Calculated properties

Compound & System & Functional & Remark & Result \\
\hline
amorphous Si3N4 with 4.3 NH2 and 4.3 NH per nm² & C atom (bonded to 3 H and C; one of 3 alike) of intact adsorbed AlEt3, coverage 0.86 per nm² & PBEsol ΔSCF on r2SCAN+rVV10 geometries & its lab check passed, but had no case like this; one small patch, and a learned potential made the glass; the surface is metastable, as it has a lower form & core-level C 1s binding energy (from the vacuum level of the adsorbate-free surface, calibrated to one measured line) 288.14 eV \\
Ga dangling bond (backed by three N) with added H near the interface of SiO2 on GaN(1-100) & d$_{int}$ = 0.6 Å (in GaN, from interface #1) & HISS & one site in one model; a lower structure may be missing; the passivant doesn't stay bonded at the defect; the defect moves or rebonds away from this site; not checked against measurements & binding energy (positive if bound) relative to a free H atom (charge +1 before and after) 1.72 eV; binding energy (positive if bound) relative to a free H atom (Fermi level at the VBM of GaN) 4.49 eV; binding energy (positive if bound) relative to a free H atom (Fermi level at mid-gap of GaN) 2.46 eV \\